Simulation summary

r²SCAN+D3(BJ) gives substitutional calcium on the rubidium site (Ca_Rb) in RbKAuSb (space group No. 11) (substitution level 1/8) (remark: doubtful) a M_tot per cell of 0.000 μB and a highest spin magnetic moment among all atomic sites of 0.000 μB.